DFT results

crystal, system, method, remark, result
"bare, unpassivated (0001) surface of the α polymorph of Al2O3", "Al atom (in CH3Al; bonded to C, and to 3 O of the surface) of reacted AlHMe2 (split into CH3Al (on O), H (on Al) and CH3 (on Al)), surface coverage 0.73 nm⁻²", PBEsol ΔSCF on r2SCAN+rVV10 geometries, not checked against measurements; other products may be lower, core-level Al 2p3/2 binding-energy shift (relative to Al bonded to H and 2 C in gaseous AlHMe2) -1.02 eV
clean RuAl(110) surface, "surface Al atom (bonded to 6 Ru and 2 Al, and to F of the adsorbate; level with the adsorbate-free surface's top heavy atom; one of 2 alike) beside reacted MoF6 (split into F5Mo (on Al and Ru) and F (on Al and Ru)), surface coverage 1.00 nm⁻²", r2SCAN ΔSCF on r2SCAN+rVV10 geometries, "its lab check passed, but had no case like this; other products may be lower", core-level Al 2p3/2 binding-energy shift (relative to the substrate's own line) 0.76 eV; initial-state part of the Al 2p3/2 shift (relative to the substrate's own line) 0.80 eV; final-state (screening) part of the Al 2p3/2 shift (relative to the substrate's own line) -0.04 eV
"InGaZnO4 (amorphous, 6.9 surface OH per nm²)", "Al atom (in C4H10Al; bonded to 2 C, and to 2 O of the surface) of reacted AlEt3 (split into C4H10Al (on O) and C2H5 (on Ga)), surface coverage 0.86 nm⁻²", PBEsol ΔSCF on r2SCAN+rVV10 geometries, "not checked against measurements; one small patch, and a learned potential made the glass; the surface is metastable, as it has a lower form; other products may be lower", core-level Al 2p3/2 binding-energy shift (relative to Al bonded to 3 C in gaseous AlEt3) -1.17 eV
clean AlN(10-10) surface, "surface Al atom (bonded to 3 N, and to Cl of the adsorbate; level with the adsorbate-free surface's top heavy atom) beside intact adsorbed AlMe2Cl, surface coverage 1.08 nm⁻²", PBEsol ΔSCF on r2SCAN+rVV10 geometries, "its lab check passed, but had no case like this; at best metastable, as a reacted form is lower", core-level Al 2p3/2 binding-energy shift (relative to the substrate's own line) 0.58 eV
clean NiAl(110) surface, "surface Al atom (bonded to 6 Ni and 4 Al, and to F of the adsorbate; 0.1 Å above the adsorbate-free surface's top heavy atom; one of 2 alike) beside reacted XeF2 (split into Xe (with no bond to the surface) and 2 × F (on Al)), surface coverage 1.08 nm⁻²", RPBE ΔSCF on r2SCAN+rVV10 geometries, "its lab check passed, but had no case like this; other products may be lower", core-level Al 2p3/2 binding-energy shift (relative to the substrate's own line) 0.49 eV
"Mo(110), with half a layer of O in threefold hollows (2×1)", "Al atom (in AlCl2; bonded to 2 Cl, and to 2 O of the surface) of reacted AlCl3 (split into AlCl2 (on O) and Cl (on Mo)), coverage 0.89 per nm²", PBEsol ΔSCF on r2SCAN+rVV10 geometries, not checked against measurements; other products may be lower, "core-level Al 2p3/2 binding-energy shift (relative to Al bonded to 3 Cl in gaseous AlCl3, after adding the adsorbate-free surface's work function) -2.77 eV"
hydrogen-passivated Si(100)-2×1 surface with a single H on every dimer atom, "Al atom (in C6H19AlN3; bonded to 3 N, and to Si of the surface) of reacted Al(NMe2)3 (turned into C6H19AlN3 (with H from the slab, on Si)), surface coverage 0.85 nm⁻²", r2SCAN ΔSCF on r2SCAN+rVV10 geometries, not checked against measurements; other products may be lower, core-level Al 2p3/2 binding-energy shift (relative to Al bonded to 3 N in gaseous Al(NMe2)3) -1.16 eV; initial-state part of the Al 2p3/2 shift (relative to Al bonded to 3 N in gaseous Al(NMe2)3) 0.62 eV; final-state (screening) part of the Al 2p3/2 shift (relative to Al bonded to 3 N in gaseous Al(NMe2)3) -1.78 eV
"bare NiSi(010), in the setting Pnma, whose b is the shortest axis", "Al atom (in CH3AlCl; bonded to C and Cl, and to Ni and Si of the surface) of reacted AlMe2Cl (split into CH3AlCl (on Ni and Si) and CH3 (on Si)), coverage 0.89 per nm²", PBEsol ΔSCF on r2SCAN+rVV10 geometries, "not checked against measurements; the thin slab distorts; the surface is metastable, as it has a lower form; other products may be lower", "core-level Al 2p3/2 binding-energy shift (relative to Al bonded to 2 C and Cl in gaseous AlMe2Cl, after adding the adsorbate-free surface's work function) -2.77 eV"
"HfO2 (amorphous, 6.7 surface OH per nm²)", "Al atom (bonded to 3 C, and to O of the surface) of intact adsorbed AlMe3, surface coverage 0.84 nm⁻²", PBEsol ΔSCF on r2SCAN+rVV10 geometries, "not checked against measurements; one small patch, and a learned potential made the glass; a bond of the surface opens", core-level Al 2p3/2 binding-energy shift (relative to Al bonded to 3 C in gaseous AlMe3) -2.26 eV
β-Si3N4 (0001) facet functionalized with NH2 at 6.0/nm² and NH at 6.0/nm², "Al atom (in C2H11AlHfN3; bonded to 2 N and 2 C) of the adsorbed product of the step Hf-N-H* + AlMe3 → Hf-N-AlMe2* + CH4 (earlier: HfCl4 binds at N-H and loses Cl as HCl, then NH3 replaces the grafted group's Cl with NH2, releasing HCl (three times)), surface coverage 0.67 nm⁻²", r2SCAN ΔSCF on r2SCAN+rVV10 geometries, not checked against measurements; the product may have lower forms, core-level Al 2p3/2 binding-energy shift (relative to Al bonded to 3 C in gaseous AlMe3) -3.50 eV; initial-state part of the Al 2p3/2 shift (relative to Al bonded to 3 C in gaseous AlMe3) -2.18 eV; final-state (screening) part of the Al 2p3/2 shift (relative to Al bonded to 3 C in gaseous AlMe3) -1.32 eV
uncovered (0001) face of ruthenium, "Al atom (in C4H10AlO; bonded to O and C, and to 2 Ru of the surface) of reacted AlMe2(OiPr) (split into C4H10AlO (on Ru) and CH3 (on Ru)), surface coverage 0.99 nm⁻²", RPBE ΔSCF on r2SCAN+rVV10 geometries, not checked against measurements; other products may be lower, "core-level Al 2p3/2 binding-energy shift (relative to Al bonded to O and 2 C in gaseous AlMe2(OiPr), after adding the adsorbate-free surface's work function) -1.92 eV"